Relaxed structures from a DFT study of interstitial O near the interface of SiO2 on the polar faces of 4H-SiC (model 3)

They can include metastable forms and reference structures, such as a clean host or a free molecule. Learned potentials proposed many of the starting structures, and made any amorphous part.

A periodic cell (C91H8O63Si119), relaxed in r2SCAN:
281
Lattice="11.0972 0 0 -0.4268 11.089 0 -0.2774 0.1456 26.3739" pbc="T T T"
C 4.131 4.537 0.645
C 3.275 7.517 0.609
C 0.038 0.073 0.742
C 8.032 0.812 0.66
C 5.027 1.547 0.694
C 1.961 2.208 0.744
C 10.13 3.033 0.72
C 7.125 3.783 0.68
C 5.515 9.666 0.676
C 1.157 5.246 0.75
C 9.299 5.986 0.793
C 6.315 6.729 0.766
C 0.334 8.192 0.791
C 8.513 9.004 0.818
C 2.413 10.431 0.837
Si 3.717 2.777 1.235
Si 9.772 1.283 1.266
Si 6.735 2.045 1.306
Si 0.727 3.519 1.328
Si 8.846 4.26 1.314
Si 5.855 5.006 1.323
Si 2.863 5.77 1.285
Si 8.032 7.224 1.343
Si 5.017 7.963 1.307
Si 4.189 10.903 1.275
Si -0.104 6.476 1.369
Si 2.025 8.682 1.383
Si 10.231 9.466 1.403
Si 7.178 10.206 1.365
Si 1.625 0.567 1.613
C 9.73 1.289 3.192
C 6.727 2.033 3.195
C 3.723 2.774 3.163
C 0.748 3.511 3.223
C 8.855 4.248 3.21
C 5.863 4.995 3.205
C 2.883 5.747 3.189
C 8.019 7.229 3.228
C 5.012 7.955 3.201
C 7.167 10.177 3.236
C 4.169 10.9 3.192
C -0.097 6.473 3.251
C 2.038 8.68 3.265
C 10.178 9.438 3.28
C 1.615 0.556 3.403
Si 6.301 0.309 3.843
Si 8.44 2.52 3.831
Si 5.438 3.267 3.818
Si 2.458 4.013 3.827
Si 7.58 5.487 3.838
Si 4.585 6.228 3.836
Si 6.726 8.444 3.846
Si 3.345 1.059 3.88
Si 0.311 1.805 3.9
Si 10.566 4.747 3.856
Si 1.609 6.957 3.876
Si 9.727 7.708 3.877
Si 3.744 9.181 3.859
Si 0.767 9.899 3.943
Si 8.881 10.665 3.868
C 6.302 0.298 5.736
C 8.438 2.516 5.73
C 5.444 3.259 5.717
C 2.463 4.004 5.73
C 7.581 5.479 5.733
C 4.588 6.22 5.73
C 6.724 8.431 5.739
C 3.331 1.049 5.766
C 0.321 1.792 5.78
C 10.573 4.743 5.75
C 1.612 6.955 5.765
C 9.722 7.699 5.767
C 3.741 9.177 5.754
C 0.762 9.906 5.815
C 8.871 10.652 5.759
Si 6.726 2.025 6.346
Si 5.868 4.986 6.348
Si 1.612 0.557 6.4
Si 9.714 1.288 6.379
Si 3.743 2.776 6.366
Si 0.758 3.517 6.382
Si 8.866 4.245 6.355
Si 2.888 5.723 6.375
Si -0.095 6.466 6.388
Si 8.01 7.202 6.366
Si 5.016 7.939 6.37
Si 2.042 8.672 6.408
Si 10.145 9.418 6.409
Si 7.158 10.152 6.366
Si 4.173 10.897 6.379
C 6.723 2.015 8.228
C 3.735 2.769 8.247
C 8.873 4.243 8.237
C 5.865 4.98 8.234
C 8.015 7.197 8.249
C 1.606 0.551 8.293
C 9.717 1.277 8.254
C 0.763 3.51 8.271
C 2.884 5.718 8.265
C -0.089 6.469 8.278
C 5.012 7.928 8.257
C 2.037 8.669 8.296
C 10.146 9.414 8.298
C 7.158 10.136 8.252
C 4.165 10.887 8.259
Si 7.158 3.747 8.834
Si 10.989 0.052 8.923
Si 8.01 0.777 8.858
Si 5.006 1.532 8.867
Si 2.042 2.279 8.914
Si 10.148 2.998 8.874
Si 4.154 4.484 8.887
Si 1.182 5.233 8.915
Si 9.301 5.973 8.882
Si 6.31 6.705 8.866
Si 3.308 7.431 8.92
Si 0.33 8.188 8.943
Si 8.443 8.909 8.914
Si 5.447 9.651 8.879
Si 2.459 10.396 8.911
C 8.002 0.758 10.73
C 4.995 1.524 10.748
C 7.163 3.743 10.697
C 6.318 6.7 10.743
C 2.045 2.279 10.82
C 10.15 2.982 10.754
C 4.146 4.478 10.782
C 1.177 5.23 10.818
C 9.319 5.971 10.768
C 3.3 7.418 10.829
C 8.45 8.892 10.825
C 5.443 9.636 10.761
C 2.454 10.393 10.802
C 10.553 11.141 10.83
C 0.335 8.195 10.863
Si 6.722 2.01 11.28
Si 8.88 4.234 11.313
Si 5.875 4.972 11.307
Si 1.604 0.547 11.422
Si 9.666 1.281 11.422
Si 0.741 3.503 11.416
Si 8.022 7.146 11.434
Si 5.025 7.905 11.386
Si 7.152 10.126 11.382
Si 4.172 10.878 11.377
Si 3.761 2.766 11.463
Si 2.873 5.689 11.482
Si -0.086 6.465 11.471
Si 2.05 8.681 11.485
Si 10.141 9.423 11.5
C 6.717 1.985 13.089
C 8.907 4.241 13.136
C 5.857 4.971 13.123
C 1.601 0.57 13.296
C 9.613 1.286 13.348
C 0.712 3.501 13.299
C 5.031 7.865 13.257
C 7.137 10.097 13.257
C 4.193 10.868 13.254
C 3.793 2.761 13.442
C -0.062 6.469 13.398
C 8.026 7.096 13.362
C 2.08 8.702 13.418
C 2.868 5.659 13.454
C 10.141 9.441 13.45
Si 6.32 0.321 13.764
Si 0.241 1.774 13.838
Si 6.74 8.339 13.844
Si 3.356 0.999 13.889
Si 8.283 2.639 13.86
Si 5.648 3.284 13.889
Si 10.515 4.736 13.898
Si 7.536 5.251 13.884
Si 4.639 6.125 13.868
Si 3.857 9.148 13.944
Si 9.711 7.67 14.014
Si 0.785 9.968 14.016
Si 8.775 10.647 13.989
Si 2.393 3.886 14.053
Si 1.652 6.982 14.051
C 7.162 3.713 15.111
O 6.44 0.545 15.38
O 3.403 0.781 15.504
O 0.103 1.821 15.452
O 10.212 4.765 15.532
O 4.887 5.93 15.478
H 9.696 7.652 15.497
O 6.712 8.239 15.471
O 4.244 9.134 15.566
O 8.456 10.665 15.624
O 2.074 3.566 15.687
O 1.776 7.189 15.695
O 0.932 10.202 15.654
H 7.168 3.706 16.196
Si 7.109 11.098 16.441
Si 1.046 2.561 16.532
Si 5.549 8.742 16.483
Si 1.947 11.152 16.519
Si 10.531 4.797 17.116
Si 4.725 6.043 17.073
Si 1.871 6.695 17.237
O 1.715 1.322 17.323
O 6.298 9.948 17.272
O 7.92 1.204 17.441
O 0.045 3.353 17.528
O 0.594 5.811 17.49
O 3.191 5.813 17.462
O 5.188 7.542 17.504
O 2.713 10.225 17.584
O 5.549 4.899 17.836
O 9.344 5.382 18.061
O 1.847 7.723 18.492
Si 7.602 1.657 18.938
O 7.008 3.155 19.004
Si 5.739 4.124 19.237
Si 2.643 10.248 19.19
O 10.498 7.593 19.395
O 3.414 0.742 19.49
Si 9.635 6.205 19.455
O 6.539 0.652 19.643
O 4.435 3.297 19.716
Si 0.88 8.169 19.73
O 3.868 9.355 19.75
O 1.18 9.78 19.734
O 8.995 1.617 19.766
O 8.194 6.655 20.002
O 6.046 5.187 20.407
O 10.433 5.158 20.418
O 2.614 1.445 20.499
O 5.899 7.822 20.58
Si 6.822 6.53 20.829
Si 3.868 2.421 20.958
Si 4.759 8.877 21.01
Si 6.255 0.593 21.244
O 1.252 7.713 21.247
Si 9.04 1.671 21.375
O 5.043 1.566 21.649
O 5.49 10.163 21.678
O 9.39 3.167 21.846
O 7.592 1.186 21.949
Si 10.369 4.446 21.868
O 10.123 0.65 21.989
O 3.211 3.302 22.109
O 3.749 8.185 22.054
O 2.657 5.813 22.195
O 7.191 6.389 22.396
Si 2.382 7.39 22.364
O 0.715 4.041 22.458
Si 2.26 4.377 22.795
O 9.704 5.506 22.875
O 8.736 9.651 23.262
Si 9.496 11.074 23.441
Si 8.308 5.993 23.479
O 1.976 7.711 23.931
O -0.133 11.038 24.114
O 8.711 7.295 24.329
O 9.024 0.873 24.444
O 2.577 4.368 24.394
Si 8.071 8.749 24.43
O 7.748 4.936 24.533
O 6.463 8.619 24.529
O 5.233 4.174 24.629
O 7.099 2.452 24.658
O 3.968 9.16 24.696
O 5.977 11.111 24.653
O 4.085 6.48 24.779
Si 3.164 7.796 25.086
Si 7.589 1.021 25.179
Si 6.721 3.899 25.204
Si 3.905 4.908 25.176
Si 5.404 9.691 25.195
Si 0.824 0.406 25.56
O 1.373 1.978 25.698
O 8.545 9.463 25.793
O 1.742 10.554 25.786
H 4.755 1.675 25.968
H 9.885 3.201 25.995
H 0.838 5.389 26.026
H 6.055 6.868 26.045
H 9.062 6.149 26.08
H 0.062 8.347 26.067

A periodic cell (C91H8O63Si119), relaxed in r2SCAN:
281
Lattice="11.0972 0 0 -0.4268 11.089 0 -0.2774 0.1456 26.3739" pbc="T T T"
C 4.119 4.493 0.591
C 3.269 7.482 0.587
C 0.034 0.051 0.739
C 8.028 0.786 0.662
C 5.026 1.524 0.689
C 1.955 2.182 0.742
C 10.126 3.011 0.719
C 7.133 3.762 0.668
C 1.151 5.219 0.735
C 5.505 9.642 0.67
C 9.295 5.966 0.784
C 6.309 6.707 0.75
C 0.33 8.172 0.782
C 8.506 8.98 0.811
C 2.411 10.408 0.832
Si 3.713 2.75 1.224
Si 9.768 1.262 1.264
Si 6.735 2.026 1.3
Si 0.723 3.496 1.326
Si 8.846 4.241 1.312
Si 5.846 4.979 1.293
Si 2.863 5.736 1.256
Si 8.026 7.202 1.335
Si 5.009 7.939 1.294
Si 4.186 10.883 1.273
Si -0.107 6.455 1.358
Si 2.025 8.656 1.367
Si 10.226 9.444 1.397
Si 7.171 10.182 1.36
Si 1.621 0.542 1.61
C 9.728 1.275 3.191
C 6.726 2.02 3.19
C 3.721 2.759 3.156
C 0.745 3.497 3.221
C 8.853 4.235 3.207
C 5.857 4.978 3.185
C 2.883 5.727 3.17
C -0.098 6.458 3.243
C 8.015 7.214 3.222
C 5.008 7.939 3.191
C 7.164 10.161 3.232
C 4.167 10.887 3.19
C 2.038 8.665 3.254
C 10.175 9.424 3.275
C 1.613 0.542 3.401
Si 6.3 0.297 3.84
Si 8.438 2.508 3.829
Si 5.435 3.254 3.812
Si 2.457 3.999 3.82
Si 7.575 5.473 3.829
Si 4.582 6.213 3.823
Si 6.723 8.431 3.841
Si 3.343 1.047 3.877
Si 0.31 1.792 3.899
Si 10.564 4.734 3.853
Si 1.61 6.941 3.864
Si 9.725 7.694 3.871
Si 3.742 9.167 3.853
Si 0.766 9.885 3.938
Si 8.879 10.652 3.864
C 6.302 0.293 5.735
C 8.437 2.51 5.73
C 5.443 3.254 5.715
C 2.463 3.998 5.727
C 10.573 4.738 5.749
C 7.578 5.474 5.728
C 4.587 6.214 5.722
C 6.723 8.427 5.736
C 3.742 9.173 5.749
C 3.33 1.044 5.766
C 0.321 1.787 5.78
C 1.613 6.949 5.757
C 9.721 7.694 5.764
C 0.763 9.901 5.812
C 8.871 10.647 5.757
Si 6.725 2.02 6.347
Si 5.866 4.982 6.345
Si 1.612 0.553 6.402
Si 9.714 1.284 6.38
Si 3.742 2.773 6.367
Si 0.759 3.513 6.383
Si 8.865 4.241 6.354
Si 2.889 5.719 6.372
Si -0.093 6.463 6.384
Si 8.009 7.199 6.362
Si 5.016 7.934 6.365
Si 2.044 8.668 6.403
Si 10.145 9.415 6.406
Si 7.159 10.149 6.365
Si 4.174 10.894 6.379
C 6.724 2.017 8.232
C 8.874 4.246 8.237
C 5.863 4.984 8.233
C 8.016 7.202 8.246
C 1.609 0.556 8.298
C 9.719 1.281 8.258
C 3.735 2.772 8.252
C 0.764 3.512 8.274
C 2.885 5.722 8.266
C -0.086 6.474 8.276
C 5.013 7.93 8.254
C 2.041 8.674 8.291
C 10.149 9.422 8.297
C 7.163 10.142 8.254
C 4.168 10.892 8.262
Si 7.157 3.753 8.835
Si 10.992 0.06 8.931
Si 8.014 0.783 8.868
Si 5.006 1.539 8.874
Si 2.042 2.285 8.925
Si 10.15 3.002 8.879
Si 4.154 4.488 8.893
Si 1.183 5.236 8.916
Si 9.301 5.979 8.877
Si 6.311 6.71 8.866
Si 3.31 7.437 8.92
Si 0.335 8.199 8.937
Si 8.448 8.915 8.916
Si 5.452 9.654 8.876
Si 2.461 10.401 8.913
C 8.011 0.774 10.747
C 7.159 3.756 10.697
C 6.321 6.712 10.746
C -0.109 0.071 10.845
C 4.995 1.541 10.761
C 2.043 2.293 10.842
C 10.15 2.994 10.761
C 4.145 4.49 10.792
C 1.176 5.239 10.819
C 9.32 5.985 10.759
C 3.302 7.433 10.831
C 8.462 8.906 10.829
C 5.456 9.645 10.756
C 2.461 10.407 10.806
C 0.343 8.219 10.852
Si 6.725 2.026 11.291
Si 8.876 4.249 11.305
Si 5.875 4.986 11.316
Si 1.613 0.56 11.444
Si 0.733 3.516 11.438
Si -0.082 6.491 11.447
Si 8.028 7.16 11.435
Si 5.029 7.918 11.388
Si 7.163 10.137 11.387
Si 4.187 10.885 11.368
Si 9.678 1.299 11.45
Si 3.756 2.785 11.489
Si 2.87 5.704 11.485
Si 2.055 8.698 11.488
Si 10.155 9.443 11.509
C 6.72 2.009 13.102
C 8.895 4.263 13.121
C 5.853 4.993 13.134
C 4.222 10.874 13.231
C 1.624 0.589 13.328
C 0.687 3.526 13.335
C -0.056 6.518 13.347
C 5.036 7.883 13.262
C 7.155 10.112 13.262
C 9.634 1.313 13.4
C 2.859 5.689 13.447
C 8.034 7.117 13.363
C 2.09 8.727 13.431
C 3.777 2.792 13.511
C 10.162 9.474 13.468
Si 6.339 0.335 13.763
Si 6.748 8.355 13.846
Si 3.395 1 13.887
Si 0.271 1.79 13.912
Si 8.288 2.669 13.873
Si 5.65 3.309 13.914
Si 10.487 4.813 13.864
Si 7.537 5.276 13.887
Si 4.628 6.146 13.871
Si 1.641 7.005 14.041
Si 9.723 7.701 14.007
Si 3.868 9.164 13.952
Si 8.787 10.665 14.01
Si 2.349 3.952 14.104
Si 0.813 9.992 14.054
C 7.172 3.744 15.12
O 6.46 0.547 15.381
O 10.071 5.107 15.441
O 3.595 0.61 15.466
O 0.263 1.75 15.542
O 4.832 5.949 15.485
H 9.721 7.712 15.488
O 6.705 8.246 15.472
O 4.221 9.123 15.594
O 8.463 10.658 15.646
O 1.889 3.822 15.731
O 1.704 7.181 15.689
O 1.024 10.223 15.717
H 7.182 3.741 16.205
Si 5.548 8.734 16.496
Si 2.11 11.131 16.525
Si 7.111 11.092 16.455
Si 0.901 2.781 16.625
Si 10.34 5.03 17.028
O 2.36 1.638 17.056
Si 4.684 6.051 17.083
Si 1.805 6.72 17.243
O 10.661 3.487 17.27
O 6.287 9.947 17.28
O 7.907 1.191 17.464
O 0.559 5.787 17.531
O 3.15 5.885 17.504
O 5.202 7.532 17.518
O 5.487 4.862 17.8
O 2.651 10.441 17.849
O 9.213 5.712 17.973
O 1.323 2.042 18.055
O 1.757 7.824 18.429
Si 7.607 1.67 18.955
O 7.041 3.183 18.992
Si 5.719 4.093 19.199
Si 9.567 6.331 19.452
O 10.463 7.695 19.478
Si 2.571 10.502 19.467
O 4.468 3.154 19.615
O 6.531 0.689 19.69
O 9 1.609 19.779
Si 0.885 8.204 19.753
O 3.843 9.601 19.919
O 1.16 9.806 19.906
O 3.081 0.914 20.069
O 8.142 6.713 20.084
O 5.97 5.197 20.35
O 10.355 5.166 20.286
O 5.836 7.848 20.553
Si 3.846 2.175 20.756
Si 6.732 6.536 20.831
Si 4.765 8.941 21.069
O 1.337 7.573 21.187
Si 6.282 0.611 21.303
Si 9.061 1.69 21.385
O 5.028 1.553 21.678
O 2.912 3.049 21.737
O 9.443 3.183 21.825
Si 10.348 4.515 21.769
O 5.583 10.169 21.759
O 10.124 0.646 21.998
O 7.608 1.247 21.983
O 2.848 5.707 22.097
O 3.774 8.176 22.079
Si 2.462 7.271 22.314
O 0.703 4.211 22.386
O 7.049 6.349 22.413
Si 2.305 4.267 22.603
O 9.621 5.586 22.718
O 8.733 9.627 23.253
Si 8.247 5.982 23.426
Si 9.495 11.049 23.44
O 1.998 7.581 23.875
O -0.133 11.013 24.11
O 2.709 4.185 24.19
O 8.655 7.265 24.303
Si 8.051 8.73 24.417
O 9.023 0.829 24.457
O 7.815 4.874 24.494
O 6.444 8.609 24.517
O 5.293 4.157 24.594
O 7.117 2.416 24.659
O 3.95 9.11 24.689
O 5.956 11.093 24.659
O 4.074 6.41 24.755
Si 3.917 4.824 25.094
Si 3.159 7.73 25.055
Si 7.586 0.984 25.184
Si 6.765 3.873 25.189
Si 5.379 9.668 25.188
Si 0.819 0.389 25.556
O 1.36 1.964 25.695
O 8.538 9.429 25.784
O 1.742 10.544 25.78
H 4.757 1.652 25.964
H 9.882 3.181 25.994
H 0.82 5.359 26.01
H 6.049 6.853 26.029
H 9.052 6.126 26.069
H 0.053 8.329 26.058

A periodic cell (C91H8O63Si119), relaxed in r2SCAN:
281
Lattice="11.0972 0 0 -0.4268 11.089 0 -0.2774 0.1456 26.3739" pbc="T T T"
C 4.123 4.497 0.592
C 3.27 7.487 0.581
C 0.036 0.055 0.742
C 8.031 0.79 0.667
C 5.029 1.528 0.691
C 1.957 2.186 0.744
C 10.128 3.014 0.723
C 7.137 3.767 0.672
C 1.152 5.223 0.736
C 5.507 9.647 0.67
C 9.296 5.97 0.788
C 6.31 6.711 0.752
C 0.331 8.176 0.785
C 8.508 8.985 0.814
C 2.414 10.413 0.835
Si 3.715 2.754 1.225
Si 9.77 1.265 1.269
Si 6.737 2.03 1.303
Si 0.724 3.5 1.328
Si 8.848 4.245 1.317
Si 5.849 4.982 1.295
Si 2.865 5.74 1.254
Si 8.027 7.206 1.337
Si 5.01 7.943 1.293
Si 4.188 10.887 1.274
Si -0.106 6.459 1.361
Si 2.027 8.66 1.367
Si 10.227 9.449 1.4
Si 7.172 10.186 1.363
Si 1.623 0.546 1.613
C 9.727 1.278 3.195
C 6.725 2.023 3.193
C 3.721 2.763 3.157
C 0.745 3.5 3.223
C 8.853 4.238 3.212
C 5.857 4.982 3.187
C 2.883 5.731 3.169
C -0.099 6.461 3.245
C 8.014 7.219 3.224
C 5.007 7.943 3.191
C 7.163 10.165 3.236
C 4.167 10.89 3.192
C 2.037 8.668 3.255
C 10.174 9.428 3.278
C 1.612 0.546 3.404
Si 6.299 0.3 3.844
Si 8.437 2.511 3.833
Si 5.435 3.257 3.814
Si 2.457 4.002 3.821
Si 7.574 5.477 3.832
Si 4.582 6.217 3.824
Si 6.721 8.435 3.843
Si 3.342 1.05 3.879
Si 0.309 1.795 3.901
Si 10.563 4.738 3.855
Si 1.609 6.945 3.864
Si 9.724 7.698 3.873
Si 3.741 9.171 3.855
Si 0.765 9.888 3.939
Si 8.877 10.655 3.868
C 6.299 0.297 5.739
C 8.434 2.513 5.734
C 5.441 3.257 5.717
C 2.461 4.001 5.728
C 7.576 5.477 5.73
C 4.586 6.219 5.724
C 6.72 8.431 5.739
C 3.327 1.047 5.768
C 0.318 1.789 5.783
C 10.571 4.74 5.751
C 1.61 6.952 5.758
C 9.718 7.697 5.765
C 3.739 9.176 5.752
C 0.758 9.903 5.814
C 8.866 10.65 5.762
Si 5.864 4.986 6.346
Si 1.609 0.555 6.404
Si 9.71 1.287 6.383
Si 6.722 2.023 6.352
Si 3.74 2.774 6.368
Si 0.756 3.515 6.383
Si 8.862 4.245 6.356
Si 2.886 5.722 6.371
Si -0.097 6.466 6.384
Si 8.006 7.202 6.365
Si 5.014 7.939 6.368
Si 2.039 8.672 6.405
Si 10.141 9.418 6.409
Si 7.154 10.152 6.372
Si 4.17 10.897 6.382
C 6.719 2.019 8.238
C 8.869 4.249 8.24
C 5.861 4.987 8.234
C 8.011 7.205 8.25
C 1.602 0.556 8.3
C 9.714 1.283 8.261
C 3.732 2.772 8.252
C 0.76 3.514 8.274
C 2.882 5.725 8.262
C -0.093 6.477 8.275
C 5.011 7.938 8.258
C 2.034 8.678 8.293
C 10.141 9.423 8.301
C 7.154 10.146 8.264
C 4.161 10.895 8.266
Si 7.152 3.755 8.838
Si 10.985 0.061 8.934
Si 8.009 0.787 8.875
Si 5.001 1.539 8.88
Si 2.038 2.284 8.924
Si 10.145 3.004 8.88
Si 4.151 4.489 8.888
Si 1.178 5.241 8.91
Si 9.296 5.982 8.88
Si 6.306 6.714 8.868
Si 3.307 7.442 8.914
Si 0.327 8.199 8.939
Si 8.438 8.918 8.921
Si 5.441 9.663 8.891
Si 2.457 10.405 8.917
C 7.155 3.757 10.702
C 6.312 6.717 10.748
C 10.976 0.068 10.847
C 8.007 0.778 10.756
C 4.99 1.539 10.77
C 2.039 2.289 10.837
C 10.145 2.996 10.762
C 4.141 4.488 10.783
C 1.172 5.245 10.809
C 9.312 5.987 10.766
C 3.3 7.438 10.817
C 8.446 8.909 10.836
C 5.436 9.661 10.782
C 2.453 10.409 10.811
C 0.331 8.214 10.857
Si 6.718 2.027 11.301
Si 8.871 4.25 11.311
Si 5.869 4.988 11.312
Si 1.6 0.555 11.444
Si 0.734 3.521 11.419
Si 8.017 7.162 11.44
Si 5.02 7.925 11.391
Si 7.15 10.145 11.4
Si 4.16 10.901 11.412
Si 9.674 1.302 11.457
Si 3.753 2.781 11.484
Si 2.872 5.712 11.458
Si -0.09 6.484 11.456
Si 2.049 8.695 11.478
Si 10.14 9.439 11.511
C 6.712 2.006 13.113
C 8.893 4.262 13.129
C 5.849 4.994 13.13
C 1.596 0.571 13.321
C 0.705 3.533 13.303
C 5.026 7.894 13.264
C 7.136 10.123 13.276
C 4.171 10.903 13.311
C 9.636 1.32 13.419
C 2.87 5.703 13.397
C -0.065 6.5 13.373
C 8.02 7.118 13.369
C 2.082 8.716 13.402
C 3.774 2.79 13.488
C 10.142 9.461 13.468
Si 6.315 0.344 13.793
Si 0.285 1.805 13.885
Si 8.28 2.67 13.882
Si 5.641 3.312 13.911
Si 10.496 4.781 13.876
Si 7.53 5.276 13.887
Si 4.628 6.153 13.86
Si 6.735 8.362 13.855
Si 3.317 1.03 13.963
Si 2.386 3.98 14.026
Si 1.653 7 14.019
Si 9.71 7.689 14.014
Si 3.846 9.166 13.963
Si 0.798 9.958 14.039
Si 8.777 10.667 14.019
C 7.16 3.748 15.122
O 6.437 0.558 15.411
O 0.373 1.861 15.508
O 10.127 4.913 15.489
O 4.819 5.945 15.475
H 9.705 7.671 15.497
O 6.682 8.252 15.48
O 3.234 0.863 15.598
O 4.207 9.149 15.597
O 2.027 3.896 15.667
O 1.808 7.177 15.655
O 1.015 10.061 15.698
O 8.45 10.663 15.652
H 7.166 3.748 16.207
Si 5.523 8.746 16.504
Si 7.101 11.093 16.471
Si 1.09 2.862 16.552
Si 1.921 11.059 16.622
Si 10.432 4.96 17.074
Si 4.69 6.038 17.076
Si 1.863 6.74 17.212
O 6.282 9.944 17.294
O -0.121 3.485 17.434
O 7.916 1.191 17.474
O 3.161 5.842 17.511
O 0.551 5.903 17.47
O 5.176 7.531 17.511
O 1.302 0.855 17.612
O 2.099 2.126 17.635
O 5.521 4.864 17.786
O 2.875 10.454 17.775
O 9.276 5.581 18.024
O 1.843 7.847 18.391
Si 7.62 1.671 18.966
O 7.071 3.19 18.993
Si 5.756 4.109 19.194
O 10.537 7.676 19.432
Si 2.655 10.513 19.392
Si 9.64 6.309 19.458
O 4.507 3.18 19.628
O 6.544 0.695 19.702
Si 0.951 8.225 19.704
O 9.015 1.608 19.785
O 1.221 9.83 19.802
O 3.886 9.595 19.926
O 3.141 0.918 20.028
O 8.215 6.718 20.075
O 6.02 5.229 20.326
O 10.437 5.182 20.331
O 5.916 7.878 20.543
Si 3.875 2.178 20.742
Si 6.796 6.556 20.815
Si 4.813 8.939 21.068
O 1.403 7.622 21.151
Si 6.297 0.617 21.317
Si 9.074 1.698 21.391
O 5.044 1.56 21.687
O 2.924 3.042 21.72
O 9.446 3.196 21.823
Si 10.379 4.509 21.801
O 5.606 10.175 21.777
O 10.139 0.658 22.008
O 7.624 1.255 21.992
O 2.834 5.698 22.083
O 3.845 8.133 22.071
Si 2.498 7.274 22.293
O 0.718 4.167 22.429
O 7.101 6.356 22.398
Si 2.323 4.251 22.602
O 9.661 5.582 22.753
O 8.736 9.636 23.255
Si 8.277 5.987 23.434
Si 9.502 11.055 23.445
O 2.021 7.594 23.849
O -0.127 11.011 24.115
O 2.737 4.176 24.185
O 8.671 7.275 24.311
Si 8.058 8.737 24.419
O 9.033 0.834 24.465
O 7.827 4.884 24.501
O 6.451 8.611 24.521
O 5.31 4.168 24.597
O 7.129 2.424 24.663
O 3.958 9.118 24.685
O 5.966 11.098 24.661
O 4.079 6.413 24.754
Si 3.166 7.736 25.045
Si 3.931 4.827 25.095
Si 7.594 0.99 25.188
Si 6.778 3.881 25.193
Si 5.387 9.673 25.189
Si 0.822 0.392 25.56
O 1.361 1.968 25.697
O 8.54 9.437 25.788
O 1.746 10.549 25.784
H 4.761 1.655 25.966
H 9.882 3.184 25.998
H 0.819 5.362 26.01
H 6.051 6.856 26.031
H 9.053 6.129 26.073
H 0.052 8.333 26.061
